[r2SCAN meta-GGA] Rb2CaBr4 [C2/m], (100) surface, 12.2 Å film: IP = 6.15 eV
[r2SCAN meta-GGA] (100)-oriented Ba2MgAs2 surface [Cmc2_1, no. 36], t_film = 4.5 Å: IP = 2.51 eV
[HSE06 hybrid DFT] (110)-oriented RuOsTe4 surface [P2/m, no. 10], t_film = 9.6 Å: IP = 4.99 eV
[r2SCAN meta-GGA] (100)-oriented copper niobate surface [P-1, no. 2], t_film = 3.6 Å (remark: not the ground state): IP = 6.28 eV
[r2SCAN+D3(BJ)-ATM] (010)-oriented Ag3AuS2 surface [Ibam, no. 72], t_film = 19.0 Å: IP = 4.94 eV
[HSE06 hybrid DFT] (100)-oriented ordered Ge0.25Si0.75 surface [Pmmn, no. 59], d_slab = 11.7 Å, hydrogen termination: IP = 4.93 eV
[WC] (110)-oriented RbCl2F surface [P4/mmm, no. 123], t_film = 8.4 Å: IP = 5.86 eV
[optB86b-vdW] (10-10)-oriented lead selenide surface [P6_3/mmc, no. 194], t_film = 14.6 Å: IP = 4.75 eV
[r2SCAN+SOC] (11-20)-oriented SrMgSe2 surface [R-3m, no. 166], t_film = 10.3 Å: IP = 4.38 eV
[r2SCAN meta-GGA] (101)-oriented BaAlGeF surface [P4/nmm, no. 129], t_film = 7.7 Å: IP = 2.18 eV
[HISS] Bi2Sb2S3Se3, 2D sheet (remark: doubtful): IP = 6.04 eV
[r2SCAN meta-GGA] (001)-oriented CdHfF6 surface [Fm-3m, no. 225], t_film = 4.2 Å: IP = 9.50 eV
[HSE06 hybrid DFT] CuIrS2, (11-20) slab, ca. 14 Å thick, in the ordered crystal's own setting: IP = 5.72 eV
[r2SCAN+D3(BJ)] AgSeO3 [P-1], sheet, 1 layer: IP = 6.79 eV
[HISS] (001)-oriented Cd2CuP2O8 surface [P-1, no. 2], t_film = 6.5 Å: IP = 8.68 eV
[PBEsol+D3] (001)-oriented Rb2CdO2 surface [Pbcn, no. 60], t_film = 6.3 Å: IP = 1.89 eV
[r2SCAN meta-GGA] (110)-oriented BaCuAs surface [I4_1md, no. 109], t_film = 7.8 Å: IP = 3.32 eV
[DFT (PBEsol)] (100)-oriented Cs2HfCl4Br2 surface [C2/m, no. 12], t_film = 6.4 Å: IP = 5.99 eV
[EV93] (010)-oriented BaAg2VS4 surface [I222, no. 23], t_film = 3.5 Å: IP = 4.14 eV
[r2SCAN meta-GGA] Hf2SnSe6, V substituting for Sn in a sheet, 1 in 4: IP = 6.05 eV
[r2SCAN meta-GGA] HfZrO4 [I41/amd], (110) surface, 3.6 Å film: IP = 6.12 eV
[DFT (PBEsol)] MgLaCuP2 [P3m1], (11-20) surface, 8.2 Å film: IP = 3.71 eV
[r2SCAN meta-GGA] (010)-oriented Sr2Bi2O2Se3 surface [C2/m, no. 12], t_film = 8.1 Å: IP = 4.61 eV
[OFR2] SnS [Cmc21], sheet, 2 layers: IP = 4.69 eV; vs experiment: SnS (Pnma): ionisation energy 4.71 eV (single crystal, 300 K, XPS)